Within PBEsol ΔSCF on r2SCAN+rVV10 geometries, a surface In atom (bonded to 5 O, and to S of the adsorbate; 0.8 Å below the adsorbate-free surface's top heavy atom; one of 2 alike) beside reacted H2S (split into SH (on In) and H (on O)) on clean (111) facet of bixbyite-structured In₂O₃ (coverage 0.56 per nm²) (remark: its lab check passed, but had no case like this; its calibration, in a metal, may not carry over; other products may be lower) is found to have a BE(In 3d5/2) relative to E_vac of the surface prior to adsorption (single-line experimental calibration) of 449.43 eV.